Calculated properties

## TiMnGa2 (P4/mmm)
r²SCAN results
real permittivity ε′ at 633 nm: 1.4
imaginary permittivity ε″ at 633 nm: 17

## ZrGe₂F₈ (#12)
r2SCAN+rVV10 results
volume: 15.1 Å³/atom

## Dy₂Co₃Si₅ (#15)
r²SCAN results
shear modulus of elasticity: 95.8 GPa
elastic modulus (E): 237 GPa
Poisson coefficient: 0.24
volumetric mass density: 7.33 g cm⁻³
bulk modulus B: 150 GPa
elastic anisotropy (universal index): 0.13

## Zr₃PdPt₂Ga₂Al (#38)
r²SCAN results
electric field gradient V_zz at Pd: 7.07 ×10²¹ V/m²
EFG asymmetry (Pd): 0.19
magnitude of the Pd quadrupole coupling constant: 113 MHz
position of the highest-frequency peak in the palladium NQR spectrum: 33.6 MHz
electric field gradient V_zz at Ga: -2.50 ×10²¹ V/m²
EFG asymmetry (Ga): 0.75

## Y₂PdZn₃Al₄ (#115)
r²SCAN results
mean atoms-in-molecules (AIM) basin volume for Y: 16.7 Å3
mean atoms-in-molecules (AIM) basin volume for Pd: 26.9 Å3
mean atoms-in-molecules (AIM) basin volume for Zn: 24.0 Å3
mean atoms-in-molecules (AIM) basin volume for Al: 12.6 Å3

## Cs4Ce3NdS8 (R-3m)
r2SCAN+rVV10 results
electron effective mass in the ab plane: 0.68 m_e
m_e* along c: 0.70 m_e

## YCo2BP (I4mm)
r²SCAN results
per-atom electron population of the occupied Y(4d) states: 2.2
occupied Y 4d band centre relative to E_F: -3.41 eV
per-atom electron population of the occupied Co(3d) states: 7.9
occupied Co 3d band centre relative to E_F: -2.46 eV
per-atom electron population of the occupied B(2p) states: 2.5
occupied B 2p band centre relative to E_F: -3.79 eV

## NpTaO₅ (#15)
r²SCAN results
m_e* along c: 1.8 m_e
m_e* (⊥ bc): 4.6 m_e
m_e*[010]: 28 m_e

## IrO₃ (#182)
r²SCAN results
ΔE_f: -0.61 eV per atom

## Nb₅Mo₄Pd (#123)
r²SCAN results
interband ε_2 at 0.5 eV: 119
interband ε_2 at 0.75 eV: 79
interband ε_2 at 1 eV: 56
interband ε_2 at 1.25 eV: 49
interband ε_2 at 1.5 eV: 43
interband ε_2 at 2 eV: 27

## Cs₃Mn₂H₉ (#194)
r²SCAN results
ΔE_f: -0.22 eV per atom

## C₆H₁₆Cl₂N₂O₃ (#4)
r2SCAN with spin–orbit coupling results
spin splitting of the valence band: 0.00 meV
CB spin splitting: 0.00 meV

## Ba3H5Cl (Cmcm)
r²SCAN results
per-atom electron population of the occupied Ba(5p) states: 6.0
Ba 5p-band center vs. VBM (occupied states): -12.09 eV
per-atom electron population of the occupied H(1s) states: 1.6
H 1s-band center vs. VBM (occupied states): -1.33 eV
per-atom electron population of the occupied Cl(3p) states: 5.8
Cl 3p-band center vs. VBM (occupied states): -3.64 eV

## Np₂Ti₂O₅S₂ (#139)
r²SCAN results
ΔE_f: -3.07 eV per atom

## PbYGaCl₆ (#102)
r2SCAN+rVV10 results
volume: 30.9 Å³/atom

## Ti2PdSn (P4/mmm)
r²SCAN results
mean atoms-in-molecules (AIM) basin volume for Ti: 12.1 Å3
mean atoms-in-molecules (AIM) basin volume for Pd: 22.1 Å3
mean atoms-in-molecules (AIM) basin volume for Sn: 22.8 Å3